{"formula": "amorphous HfO2 surface bearing 6.7 OH groups per nm²", "case": "reaction [C6H6N]* + GaCl3 → Cl* + [C6H6N]GaCl2 at a full inhibitor layer of aniline (bound by aniline + OH* → C6H6N* + H2O; 4.2 per nm²), 1.19 nm² cell", "xc": "rev-vdW-DF2//r2SCAN+rVV10", "remark": "not checked against measurements; one patch of a glass that a learned potential made", "reaction energy (from the separated reactants to the separated products) [eV]": -0.15}
{"formula": "clean W(110)", "case": "reaction C4H9S* → C4H9* + S* at a full inhibitor layer of butanethiol (bound by BuSH → C4H9S* + ½ H2; 6.1 per nm²), 1.48 nm² cell", "xc": "transition-state theory on optB88-vdW//r2SCAN+rVV10", "remark": "r2SCAN+rVV10 missed its lab check on layers' densities and losses; the products may lie far above their lowest places; with estimated vibrations", "log10 of the reverse rate constant in s⁻¹ (250 °C)": 6.1}
{"formula": "bare Ru(0001)", "case": "RuO4 adsorbed on a full inhibitor layer of 1-hexyne (bound by BuCCH → C6H9* + ½ H2; 6.3 per nm²), less one molecule per cell,, 1.57 nm² cell, gas at 10 Pa", "xc": "transition-state theory on r2SCAN+rVV10", "remark": "not checked against measurements; it binds more strongly between the inhibitors; the adsorbed precursor is ionized, so this holds only at about one per cell; with estimated vibrations", "log10 of the equilibrium fractional coverage by the intact molecule, ignoring reactions (250 °C)": -4.2}
{"formula": "TiN(100) (clean surface)", "case": "reaction [C5H4N]* + Mo(cht)(CO)3 → [C5H4N]Mo(cht)(CO)2* + CO (Mo(cht)(CO)3 = tricarbonyl(cycloheptatriene)molybdenum) at a full inhibitor layer of pyridine (bound by pyridine → C5H4N* + ½ H2; 4.5 per nm²), less one molecule per cell,, 1.78 nm² cell, gas at 10 Pa", "xc": "transition-state theory on optB88-vdW//r2SCAN+rVV10", "remark": "not checked against measurements; a spectator ligand has slipped on or left its metal; its electronic state is in doubt; with estimated vibrations", "log10 of the rate constant of the reaction from the adsorbed state in s⁻¹ (250 °C)": -15.4}
{"formula": "amorphous SiO2 surface bearing 4.1 OH groups per nm²", "case": "bis(cyclopentadienyl)nickel adsorbed on a full inhibitor layer of (dimethylamino)trimethylsilane (bound by SiMe3(NMe2) + H* → SiC3H9* + C2H7N; 2.8 per nm²), less one molecule per cell,, 1.45 nm² cell, gas at 10 Pa", "xc": "transition-state theory on ωB97M-V//r2SCAN+rVV10", "remark": "not checked against measurements; one patch of a glass that a learned potential made; the slab has a lower form; with estimated vibrations", "log10 of the equilibrium fractional coverage by the intact molecule, ignoring reactions (250 °C)": -5.7}
{"formula": "clean Cu(111)", "case": "reaction HfCpCl3 → Hf(C5H5)Cl2* + Cl* (HfCpCl3 = trichloro(cyclopentadienyl)hafnium) at a full inhibitor layer of acetic acid (bound by AcOH → C2H3O2* + ½ H2; 6.7 per nm²), 1.48 nm² cell, gas at 10 Pa", "xc": "transition-state theory on rev-vdW-DF2//r2SCAN+rVV10", "remark": "not checked against measurements; an unconfirmed saddle; the inhibitors move aside, over an unknown barrier; the product can fall back, so it assumes a further step that takes 1 s; with estimated vibrations", "log10 of the net rate per site in s⁻¹, ignoring competing reactions (150 °C)": -11.4, "log10 of the net rate per site in s⁻¹, ignoring competing reactions (250 °C)": -9.6, "log10 of the net rate per site in s⁻¹, ignoring competing reactions (350 °C)": -9.8}
{"formula": "amorphous Al2O3 surface bearing 7.2 OH groups per nm²", "case": "reaction [C6H6N]* + GaCl3 → Cl* + [C6H6N]GaCl2 at a full inhibitor layer of aniline (bound by aniline + OH* → C6H6N* + H2O; 4.5 per nm²), 1.11 nm² cell, gas at 10 Pa", "xc": "transition-state theory on HSE06-D3(BJ)//r2SCAN+rVV10", "remark": "not checked against measurements; an unconfirmed saddle; one patch of a glass that a learned potential made; the slab has a lower form; with estimated vibrations", "log10 of the net rate per site in s⁻¹, ignoring competing reactions (150 °C)": -16.3, "log10 of the net rate per site in s⁻¹, ignoring competing reactions (250 °C)": -13.6, "log10 of the net rate per site in s⁻¹, ignoring competing reactions (350 °C)": -11.8}